Relaxed structures from a DFT study of B on N's site next to B on N's site in BN (P63/mmc); at the measured lattice

They can include metastable forms, forms that only their symmetry keeps from distorting, and reference structures, such as a clean host or a free molecule. Many lattices were held, and may come from another functional. Learned potentials proposed many of the starting structures, and made any amorphous part.

A supercell with the defect (86 B and 82 N atoms), relaxed in r2SCAN:
168
Lattice="-8.764 6.5056 -6.661 -8.764 6.5056 6.661 8.764 6.5056 -6.661" pbc="T T T"
B -1.473 12.381 -11.841
N -1.343 13.797 -11.737
N -3.752 12.29 -8.351
B -6.257 9.399 -8.332
B -3.752 9.399 -8.338
B -1.247 9.4 -8.297
B 1.255 9.399 -8.261
B 3.759 9.399 -8.294
N -5.005 10.122 -8.342
N -2.5 10.121 -8.331
N 0.004 10.121 -8.25
N 2.508 10.122 -8.268
B -5.004 11.567 -8.342
B -2.499 11.566 -8.341
B 0.003 11.565 -8.298
N -6.257 12.29 -8.327
N -1.248 12.289 -8.334
B -6.257 13.736 -8.326
B -3.753 13.735 -8.345
B -1.249 13.734 -8.344
N -5.005 14.459 -8.331
N -2.5 14.458 -8.347
B -5.005 15.905 -8.327
N -6.257 16.627 -8.328
N 6.024 5.238 -5.265
B 4.837 5.933 -5.104
B -9.908 16.3 -5.101
B -9.04 17.808 -5.088
N -3.736 5.045 -4.995
N -1.259 5.077 -4.994
N 1.206 5.11 -4.969
N 3.647 5.148 -5.017
B -7.513 5.648 -4.964
B -4.991 5.754 -4.974
B -2.504 5.788 -4.996
B -0.031 5.824 -4.978
B 2.425 5.864 -4.974
N -7.559 7.132 -4.988
N -5.022 7.194 -4.992
N -2.513 7.229 -4.995
N -0.023 7.268 -4.976
N 2.454 7.311 -4.964
N 4.918 7.359 -5.022
B -8.804 7.921 -5.018
B -6.295 7.885 -4.992
B -3.768 7.93 -5.001
B -1.27 7.972 -4.989
B 1.216 8.017 -4.968
B 6.19 8.044 -5.034
B 3.691 8.068 -4.975
N -6.272 9.34 -5.004
N -8.777 9.381 -4.998
N -3.753 9.369 -5.012
N -1.253 9.413 -4.996
N 1.242 9.46 -4.972
N 3.734 9.505 -4.964
B -7.513 10.084 -4.997
B -5.007 10.065 -5.016
B -2.503 10.111 -5.012
B -10.016 10.153 -4.994
B -0.007 10.158 -4.988
B 2.488 10.206 -4.97
N -7.485 11.532 -4.991
N -4.973 11.505 -5.028
N -9.993 11.608 -4.984
N -2.479 11.552 -5.023
N 0.015 11.599 -4.998
B -6.21 12.218 -5.006
B -8.722 12.286 -4.971
B -3.726 12.251 -5.029
B -1.235 12.298 -5.013
N -6.158 13.648 -4.975
N -3.695 13.695 -5.029
N -1.219 13.741 -5.018
B -4.927 14.405 -4.992
B -2.462 14.447 -5.026
B -9.881 14.544 -4.971
N -4.895 15.851 -4.98
N -6.222 4.997 -4.925
N -8.681 13.734 -4.928
B -7.376 14.354 -4.861
B -6.107 16.564 -4.861
B -8.42 16.442 -4.768
N -7.257 15.757 -4.684
B -2.5 2.893 -1.66
B 0.003 2.892 -1.665
N -1.248 3.616 -1.658
N 1.255 3.616 -1.664
B -1.248 5.062 -1.653
B 1.256 5.062 -1.66
N 0.004 5.785 -1.653
B -7.509 7.229 -1.664
B -5.004 7.231 -1.659
B -2.5 7.231 -1.663
B 0.003 7.231 -1.664
N -8.761 7.952 -1.679
N -6.257 7.953 -1.667
N -3.752 7.954 -1.669
N -1.248 7.954 -1.675
N 1.255 7.954 -1.664
B -11.264 9.398 -1.676
B -8.76 9.398 -1.676
B -6.257 9.399 -1.676
B -3.752 9.4 -1.688
B -1.247 9.401 -1.703
B 1.253 9.4 -1.691
N -12.516 10.122 -1.667
N -10.012 10.122 -1.674
N -7.509 10.122 -1.673
N -5.005 10.122 -1.687
N -2.501 10.123 -1.706
N 0.004 10.121 -1.738
B -15.021 11.567 -1.671
B -12.517 11.567 -1.664
B -10.013 11.567 -1.663
B -7.509 11.567 -1.663
B -5.005 11.568 -1.691
B -2.502 11.568 -1.707
B 0.003 11.564 -1.706
N -13.769 12.29 -1.663
N -11.265 12.29 -1.663
N -8.761 12.29 -1.653
N -6.258 12.291 -1.668
N -3.755 12.291 -1.71
N -1.249 12.29 -1.706
B -13.769 13.736 -1.668
B -11.264 13.736 -1.66
B -3.754 13.736 -1.683
B -1.249 13.735 -1.687
N -15.021 14.458 -1.669
N -12.517 14.459 -1.671
N -5.006 14.459 -1.654
N -2.501 14.459 -1.679
N -3.752 3.617 -1.645
B -6.257 5.061 -1.626
B -3.752 5.062 -1.643
N -7.509 5.784 -1.64
N -5.004 5.785 -1.641
N -2.5 5.785 -1.65
B -8.761 13.736 -1.633
B -6.257 13.736 -1.643
N -10.013 14.459 -1.642
N -7.509 14.458 -1.613
B -2.659 10.324 1.477
B -3.72 8.055 1.645
N -11.22 9.388 1.637
N -3.815 9.503 1.587
B -5.072 10.208 1.632
N -2.528 2.974 1.667
B -3.765 3.715 1.684
N -6.247 5.14 1.683
N -3.731 5.162 1.684
B -7.502 5.836 1.671
B -4.989 5.87 1.682
B -2.462 5.878 1.681
N -7.491 7.276 1.666
N -4.974 7.314 1.67
N -2.426 7.351 1.673
B -8.745 7.98 1.658
B -6.246 8.014 1.668
N -8.758 9.423 1.665
N -6.288 9.456 1.669
B -12.452 10.104 1.653
B -9.998 10.137 1.656
B -7.533 10.17 1.678
N -7.509 5.784 4.98
B -7.509 7.229 4.988
N -8.761 7.952 4.987
